Simulation summary

KBrCl4 (space group I4/mcm) | an independent-particle absorption spectrum (r2SCAN+rVV10, shifted to HSE06's gap) | birefringence at 589 nm: 0.452 | refractive index at 589 nm: 2.32 | computed height of the onset of absorption above the band gap: 0.04 eV
AuKBr2 (space group I4/mcm) | an independent-particle absorption spectrum (r2SCAN+rVV10, shifted to HSE06's gap) | birefringence at 589 nm: 0.328 | refractive index at 589 nm: 2.06 | computed height of the onset of absorption above the band gap: 0.59 eV
SrBaSbO4 (space group P1) | an independent-particle absorption spectrum (r2SCAN+rVV10, shifted to HSE06's gap) | birefringence at 589 nm: 0.155 | refractive index at 589 nm: 2.18 | computed height of the onset of absorption above the band gap: 0.75 eV
AuKS (space group Cmcm) | an independent-particle absorption spectrum (r2SCAN+rVV10, shifted to HSE06's gap) | birefringence at 589 nm: 0.473 | refractive index at 589 nm: 2.33 | computed height of the onset of absorption above the band gap: 0.48 eV